Calculations on Cd5SeTe4 (R3m) with r2SCAN yield a hole effective mass (harmonic mean over directions) of 0.211 mₑ.